Computed values

Within PET-MAD-S 1.6 (machine-learned potential), CsRbLi2Hg2Te4 (space group Cmm2, No. 35) is found to have a volume per atom of 36.1 A^3/atom.

Within DFT-PBEsol, C (space group Fd-3m) (-1.2% uniaxial strain along [111]) (remark: without LO-TO splitting) is found to have a highest-frequency Γ mode without LO–TO splitting of 1342 cm-1. In the lab, unstrained C (diamond, Fd-3m) shows a highest zone-centre phonon of 1332 cm⁻¹ (single crystal, Raman).